Q: What does SevenNet-0+D3(BJ) (machine-learned potential) give for HfGeO₄ (hafnium germanate) [C2/m]?
A: The B0 is 146 GPa.
Experimentally, HfGeO4 (I41/a) has a bulk modulus of 242 GPa.

Task: estimate the SevenNet-0 (machine-learned potential) result for Ga2 In3 P3 Sb2 [Imm2].
Answer: ΔHf -0.18 eV atom⁻¹